DFT results

According to rev-vdW-DF2, the reaction Cu(acac)2(g) + Si2H6(g) → Cu(s) + 2 SiH3OC(CH3)(CHC(CH3)(O))(g) (acac: acetylacetonate) (remark: this method missed its lab check, putting depositions too far uphill) has a ΔE<sub>rxn</sub> (electronic) of -1.68 eV, a thermodynamic driving force as ΔG of reaction at 200 °C, each gas at 1 bar of -1.61 eV, a thermodynamic driving force as ΔG of reaction at 300 °C, each gas at 1 bar of -1.61 eV and a thermodynamic driving force as ΔG of reaction at 400 °C, each gas at 1 bar of -1.60 eV. At the LAK on r2SCAN geometries level, a Zn atom (bonded to 4 O; to 5 O without the defect; 3.95 Å from the defect) at an O vacancy (charge +2; the missing O was bonded to 4 Zn; nearest metals Zn at 1.9 Å, Zn at 2.1 Å, Zn at 2.4 Å, Zn at 2.9 Å and Zn at 2.9 Å) in amorphous In-Zn oxide (In:Zn = 1:3) (remark: such values missed their lab check; a learned potential made the glass) shows a ⁶⁷Zn quadrupole coupling constant (C_Q) of 14.9 MHz. At the r2SCAN+rVV10 level, nickel cluster (n = 4) on a bare TaC(100) substrate (lowest flat-lying form) shows a minimum intra-cluster Ni-Ni bond length of 2.44 Å, a minimum distance to surface C atoms of 1.82 Å, a total Bader charge of the cluster of -0.42 e, a μ<sub>spin</sub>(cluster), Hirshfeld of 0.0 μ_B and an adhesion energy of the cluster to the support, without cluster relaxation energy (positive = attractive) of 10.25 eV. According to r²SCAN, an O atom (bonded to 2 Ga and 1 Zn; 3.51 Å from the defect) at an O vacancy (charge +2; the missing O was bonded to 2 Ga and 1 Zn; nearest metals Ga at 1.8 Å, Zn at 2.4 Å, Ga at 2.5 Å, Ga at 3.2 Å and Ga at 3.5 Å) in amorphous oxide of Ga and Zn in the atomic ratio 5:1 (remark: not checked against measurements; a learned potential made the glass; without the cell's charged background, about 0.2 eV higher per unit of positive charge; with the core hole its sign may differ) has an initial-state O 1s core-level binding energy shift relative to the O average in the defect-free film of -0.21 eV and an O 1s BE shift (initial state only, same atom, defective minus pristine) of -0.15 eV.